DFT results

YMgAsO (P4/nmm) by DSH → calculated energy band gap 1.8 eV
In4Al3N4Sb3 (R3m) by r2SCAN meta-GGA → calculated energy band gap 0.0 eV